Simulation summary

DFT (PBE) predicts that Ga2B2SbP3 (Fmm2) has an energy of mixing ΔE_mix (reference states: GaBP2 and GaBSb2, both in space group P-4m2) of 50.92 meV/atom.